DFT results

| Crystal | Space group | Method | Remark | Net magnetic moment [μB per atom] |
|---|---|---|---|---|
| Mg2FePtO6 | R3, rhombohedral | HSE06 | - | 0.00 |
| MgB4 (magnesium tetraboride) | Pnma, orthorhombic | PBEsol | - | 0.00 |
| Cu2CdGeTe3S | Cm, monoclinic | HSE06 | - | 0.00 |
| Hg3Ga2S6 | R3, rhombohedral | r²SCAN+rVV10 | - | 0.00 |
| Y2Cu2O5 | Pna21, orthorhombic | HSE06 | the magnetic order is undecided | 0.00 |
| La4Ni3Ge | Pmm2 | r2SCAN | - | 0.00 |
| K3NaFe2O8 | P-3m1, trigonal | r2SCAN | - | 0.00 |
| Na4SnO3 | Cc, monoclinic | r2SCAN | - | 0.00 |
| Al3AsSe3 | Cm, monoclinic | r²SCAN+rVV10 | - | 0.00 |
| BaCu3S3 | Pnma, orthorhombic | r²SCAN+rVV10 | - | 0.00 |
| AgAl3As2Se2 | Fmm2, orthorhombic | r2SCAN | - | 0.00 |
| BaCa2P2 | P-3m1 | r²SCAN+rVV10 | - | 0.00 |
| alpha-germanium telluride | R3m, rhombohedral | r²SCANh | - | 0.00 |
| Sb2TeSe2 | R3m, rhombohedral | r²SCAN+rVV10 | - | 0.00 |
| Ca2Au3Ga6 | P-62m, hexagonal | r2SCAN | - | 0.00 |
| As2TeSe2 | C2/m, monoclinic | rev-vdW-DF2 | - | 0.00 |